{"formula": "BaAu2SiSe4", "sg": "#23", "xc": "r2SCAN+rVV10", "elastic shear modulus [GPa]": 11, "Young's modulus [GPa]": 30}
{"formula": "Sc2V2O7", "sg": "#227", "xc": "r2SCAN+U", "heat of formation [eV atom⁻¹]": -3.1}
{"formula": "CsHf2Ta5Bi", "sg": "#129", "xc": "r2SCAN+rVV10", "average volume per atom [Å³/atom]": 24}
{"formula": "Sr4HfO6", "sg": "#167", "xc": "DFT (r2SCAN)", "magnetic moment per atom [μB/atom]": 0.0}
{"formula": "MgAl2Si2O8", "sg": "#64", "xc": "DFT (r2SCAN)", "B_0 [GPa]": 193}
{"formula": "Y2Ge3Te6", "sg": "C2/m", "xc": "hybrid DFT (HSE06)", "calculated E_gap [eV]": 1.6}
{"formula": "YGa3Te6", "sg": "#163", "case": "(10-10) surface", "xc": "r2SCAN+rVV10", "remark": "may be polar", "surface energy σ [J/m^2]": 0.4}
{"formula": "CaLuScO4", "sg": "#62", "xc": "PBE0", "magnetic moment per atom [μB/atom]": 0.0}